Simulation summary

InS (space group R3m, No. 160) by r²SCAN+rVV10 => valence-band hole effective mass within the ab plane 2.1 m_e, mh* along c 0.16 m_e
Rb3TlIn2O6 (space group C2/m, No. 12) by r²SCAN => hole effective mass at 18° from [10−1] 2.4 m_e, hole effective mass along the b axis 5.6 m_e, hole effective mass at 10° from [101] 6.8 m_e
MgV2Co3Sb3 (space group Cc, No. 9) by r²SCAN => effective hole mass along a direction tilted 6° from the c axis 1.6 m_e, hole effective mass at 6° from the normal to the bc plane 8.6 m_e, hole effective mass along the b axis 10 m_e
C14H6Cl2CuN2O8 (space group P-1) by r²SCAN+rVV10 => hole effective mass along [100] 1.5 m_e
NpO2Br (space group P21/m, No. 11) by r²SCAN+rVV10 => hole effective mass at 13° from [101] 8.5 m_e, hole effective mass along the b axis 13 m_e, valence-band hole effective mass at an angle of 25° to a 17 m_e
Mg3(AsO4)2·8H2O (space group C2/m, No. 12) by r²SCAN+rVV10 => effective hole mass along a direction tilted 4° from the c axis 15 m_e, hole effective mass at 4° from the normal to the bc plane 24 m_e, hole effective mass along the b axis 32 m_e
Tl3Pu2TiS6 (space group C2/m, No. 12) by r²SCAN => hole effective mass at 7° from [101] 3.6 m_e, hole effective mass along the b axis 5.5 m_e, effective mass of holes in the [10−1] direction 14 m_e
Li2GdHoF8 (space group I-4, No. 82) by r²SCAN => valence-band hole effective mass within the ab plane 23 m_e, mh* along c 20 m_e